Calculated properties

1. AuZn2Ga (R3m): HSE06 (remark: doubtful) average Fermi velocity 13.19 10⁵ m/s
2. AgCu (P4/nmm, #129): GGA-PBEsol (remark: doubtful) average Fermi velocity 10.85 10⁵ m/s
3. L10 AuCu (P4/mmm), -2.4% uniaxial strain along [001], other dimensions held: WC (remark: doubtful) average Fermi velocity 9.380 10⁵ m/s
4. In2RhPt (P4/mmm, #123): r²SCAN (remark: doubtful) average Fermi velocity 7.044 10⁵ m/s
5. Zn2InMo (P4/mmm, #123): r2SCAN+SOC (remark: doubtful) average Fermi velocity 5.861 10⁵ m/s
6. CuNiIrBa (R3m, #160), -0.8% (0001) biaxial strain: mBEEF (remark: doubtful) average Fermi velocity 2.884 10⁵ m/s
7. InPd (P6_3/mmc, #194): MS2 (remark: doubtful) average Fermi velocity 8.765 10⁵ m/s
8. CuSr2Ba (P4mm, #99): MS2 (remark: doubtful) average Fermi velocity 2.665 10⁵ m/s
9. PtTa2W (P4/mmm, #123), at the lattice parameters of WMo2Pt: rev-vdW-DF2 (remark: doubtful) average Fermi velocity 4.484 10⁵ m/s
10. GaInMg2 (P4/mmm, #123): r2SCAN+rVV10 (remark: doubtful) average Fermi velocity 11.06 10⁵ m/s
11. ZrAu2Ga (Fm-3m): HSE06 (remark: doubtful) average Fermi velocity 8.646 10⁵ m/s
12. IrBaTe (P-6m2, #187): LDA (VWN) (remark: doubtful) average Fermi velocity 3.515 10⁵ m/s
13. AuZnBa2 (P3m1, #156): GGA-PBEsol (remark: doubtful) average Fermi velocity 2.269 10⁵ m/s
14. Ag2InAu (P4mm, #99), at the lattice parameters of AuInSn2: r2SCAN+D3(BJ)-ATM (remark: doubtful) average Fermi velocity 8.558 10⁵ m/s
15. SnPtPd2 (P4/mmm, #123), -1.5% (001) biaxial strain: HISS average Fermi velocity 3.599 10⁵ m/s, strain energy per atom 6.247 meV atom⁻¹, average of the two in-plane principal stresses (tension taken as positive) -4.400 GPa
16. PtWTi2 (Fm-3m, #225): GGA-PBEsol average Fermi velocity 3.711 10⁵ m/s, G_VRH 99.75 GPa, VRH-averaged elastic modulus E 259.7 GPa, elastic constant C11 364.3 GPa, elastic constant C12 145.3 GPa, elastic constant C44 93.74 GPa